[r²SCAN] bare α-quartz SiO2(0001), closed by siloxane bridges, one impact of a neutral 25 eV Ne atom, incident along the normal, aimed at a point 0.1 Å from the highest Si atom, on a line that passes 1.57 Å from O at the top and 1.51 Å from O 0.1 Å below the top, slab at 0 K, at the moment of the greatest force on the projectile (remark: not checked against measurements; one trajectory, not a mean): potential energy V (zero for the slab at rest with the projectile far away) = 18.28 eV